First-principles data

We ran the study of doping limits (r2SCAN, against HSE06's band edges) on Mg2 N3 Ta1 (#36) and found that its n-type pinning energy below the CBM is 0.15 eV, its p-type doping limit above the VBM is 1.20 eV and its larger of the n-type and p-type doping limits is 1.20 eV.